Simulation summary

FeNi2Pt [R-3m] ([0001] axis strained uniaxially by +1%) was studied in DFT-PBEsol, where its average strain perpendicular to the loading direction equals -0.256 %.
Within PBE+D3(BJ), Se4SnV [P-3m1] ([11-20] axis strained uniaxially by +1%) is found to have an average strain perpendicular to the loading direction of -0.324 %.
GeInScSe4 [I-4m2] ([001] axis strained uniaxially by -1%) was studied in DFT-PBEsol, where its average strain perpendicular to the loading direction equals 0.158 %.
NbO4Ti [I-4m2] ([001] axis strained uniaxially by +3%) was studied in DFT-PBEsol, where its average strain perpendicular to the loading direction equals -0.840 %.
β-Ge3N4 [P63/m] (+0.8% uniaxial strain along [0001]) was studied in DFT-PBE, where its average strain perpendicular to the loading direction equals -0.156 %.
Cr3O [P-31c] ([0001] axis strained uniaxially by -1.2%) was studied in DFT-PBEsol (remark: doubtful), where its average strain perpendicular to the loading direction equals 0.521 %.
Within PBE+D3(BJ), rhombohedral MoS2 ([11-20] axis strained uniaxially by +2.4%) is found to have an average strain perpendicular to the loading direction of -0.554 %.
Mg3ZnO4 [R-3m] (+1% uniaxial strain along [0001]) was studied in DFT-PBE (remark: doubtful), where its average strain perpendicular to the loading direction equals -0.173 %.